Simulation summary

Compound & Space group & System & Method & Remark & Result \\
\hline
rhombohedral indium gallium zinc oxide & R3m, No. 160 & - & phonons at Γ and the response to a field (r²SCAN) & - & ε$_{static}$ as supplied to AMSET 10.7; effective PO phonon energy ħω_PO 68 meV \\
monoclinic vanadium oxydifluoride & Cc, No. 9 & - & Boltzmann equation in the hybrid HSE06 & without scattering by spins & HSE06 anisotropy ratio (max/min) of the lattice thermal conductivity at room temperature 1.52; lowest principal lattice thermal conductivity κ$_{lat}$ at room temperature with the HSE06 hybrid functional 5.05 W m-1 K-1; average κ$_L$ at room temperature (HSE06, BTE) 6.37 W m-1 K-1 \\
Sb4Te2S & R-3m & - & r²SCAN+rVV10 & - & mean absorption cross section per unit volume of a small sphere in water at wavelengths from 400 to 700 nm 7.3 μm² per μm³ \\
monoclinic Cu$_4$Dy$_4$K$_2$S$_9$ & C2/m, No. 12 & - & r²SCAN+rVV10 & - & E$_f$ -1.68 eV per atom \\
PbSnTe2 & R-3m & - & r²SCAN & - & G 28 GPa; Young's modulus of elasticity 70 GPa \\
SrNiAl4 & Cmcm & (010) surface, no spin & r²SCAN & - & γ$_{surf}$ 1.00 J m⁻² \\
MgSnAsP & I212121 & - & r²SCANh & without LO-TO splitting & maximum zone-center phonon frequency (no LO-TO splitting) 343 cm^-1 \\
sulvanite-type Cu3TaS4 & P-43m & temperature: 300, mass of: Cu, mass: 16.0 & Boltzmann equation in the hybrid HSE06, with Cu's mass set to 16 & - & κ$_C$/(κ$_P$ + κ$_C$) at room temperature (phonon BTE, HSE06, mass substitution on one element) 1.68 %; 4ph share of the total scattering rate of heat-carrying phonons at room temperature (HSE06 phonon BTE, mass substitution on one element) 9.9 %; Λ$_{50}$% of κ$_L$ accumulation (300 K, BTE, HSE06, one element's mass changed) 104.7 nm; κ$_{lat}$(300 K) along the a axis from the BTE with HSE06 force constants and mass substitution on one element 7.88 W m-1 K-1; BTE-calculated LTC along the b axis at room temperature using the HSE06 hybrid functional with one element assigned a different mass 7.88 W m-1 K-1; c-axis κ$_L$ at room temperature (HSE06, phonon BTE, one element's mass modified) 7.88 W m-1 K-1 \\
orthorhombic potassium stannate & Pnma, No. 62 & - & r²SCAN+rVV10 & - & E$_f$ -1.83 eV per atom \\
monoclinic Bi$_2$Pt$_3$Se$_2$ & C2/m, No. 12 & - & phonons alone in r²SCAN, at 300 K & - & electron MFP at room temperature from r²SCAN 4.1 nm \\
rhombohedral PbSb$_2$Te$_4$ & R$\bar{3}$m, No. 166 & temperature: 600, bands: hse06, carriers: holes, doping: 19 & perturbation theory (r²SCAN) & - & high-frequency dielectric constant used as input to AMSET 31.4 \\
Ruddlesden–Popper V$_2$Sr$_3$O$_7$ & I4/mmm, No. 139 & element: V & PBEsol+U+V (U and V by linear response) & - & highest PBEsol+U+V on-site magnetic moment 0.78 μB \\
trigonal Dy$_2$O$_2$CN$_2$ & P$\bar{3}$m1, No. 164 & - & r²SCAN & - & E$_f$ -2.43 eV per atom \\
rhombohedral Rh$_4$FeSi$_2$ & R$\bar{3}$m, No. 166 & - & r²SCAN, for the best-conducting or the mean polarisation & above a zero of ε1 at 0.58 eV that is too damped to count & lowest plasmon energy for the most conductive or the average polarisation 20.61 eV \\
triclinic Cr$_4$Mn$_5$O$_{12}$ & P$\bar{1}$, No. 2 & - & r²SCAN+U & - & volumetric mass density 4.90 g/cm3; E$_{hull}$ (compound itself excluded from the hull) 13 meV atom⁻¹ \\
LiZnBO3 & Cc & - & Boltzmann equation in r²SCAN & - & coherence fraction κ$_C$/(κ$_P$ + κ$_C$) at room temperature from r2SCAN BTE calculations 6.72 %; anisotropy factor κ$_{lat}$(max)/κ$_{lat}$(min) at room temperature from the BTE with the r2SCAN meta-GGA 1.64; lattice contribution to the thermal conductivity along the least conducting axis at room temperature, calculated by solving the BTE with the r²SCAN functional 3.72 W m-1 K-1; ⟨Γ/ω⟩ (phonon BTE, r2SCAN, 300 K) 4.11 %; isotropic average of the lattice thermal conductivity tensor at room temperature (Boltzmann transport, r2SCAN meta-GGA) 4.88 W m-1 K-1; r2SCAN orientationally averaged lattice thermal conductivity κ$_{lat}$ for 20 nm grains at room temperature 2.05 W m-1 K-1 \\
rhombohedral ScBi$_3$O$_6$ & R$\bar{3}$, No. 148 & - & HSE06 & - & calculated direct band gap 3.58 eV \\
tetragonal SnHgAg$_2$Te$_4$ & I$\bar{4}$2m, No. 121 & - & r²SCAN & - & G 13 GPa; Young's modulus of elasticity 36 GPa \\
monoclinic ZnMg$_2$S$_3$ & Cc, No. 9 & - & Boltzmann equation in r²SCAN & - & anisotropy factor κ$_{lat}$(max)/κ$_{lat}$(min) at room temperature from the BTE with the r2SCAN meta-GGA 1.20; lattice thermal conductivity along the least conductive direction at room temperature (r2SCAN) 11.6 W m-1 K-1; ⟨Γ/ω⟩ (phonon BTE, r2SCAN, 300 K) 0.87 %; isotropic average of the lattice thermal conductivity tensor at room temperature (Boltzmann transport, r2SCAN meta-GGA) 12.82 W m-1 K-1 \\
Heusler AlMnRh$_2$ & - & - & r²SCAN, with independent particles & - & imaginary part of the film's refractive index at 193 nm 1.68; n$_{film}$(193 nm) 1.32 \\
orthorhombic MoYB$_4$ & Pbam, No. 55 & - & r²SCAN & - & highest principal lattice thermal conductivity (LTC) at room temperature from an r2SCAN phonon BTE calculation 48.84 W m-1 K-1 \\
hexagonal BaAs & P$\bar{6}$2m, No. 189 & - & Slack's formula on r²SCAN's elastic constants & - & Slack-model lattice thermal conductivity κ$_L$ at room temperature 1.71 W m-1 K-1 \\
Cd2ZnS3 & Imm2 & - & HSE06 & - & E$_f$ -0.83 eV per atom \\
Nd$_5$AlTe$_4$ & I4/m & - & r²SCAN+rVV10 & - & volumetric mass density 6.62 g/cm3; E$_{hull}$ (compound itself excluded from the hull) 8 meV atom⁻¹; electronic DOS g(E$_F$) 0.38 per eV per atom \\